Simulation summary

crystal & symmetry & method & bulk modulus [GPa] \\
\hline
trigonal Al$_4$B$_4$P$_5$As$_3$ & P3m1, No. 156 & MACE-MPA-0 (machine-learned potential) & 96 \\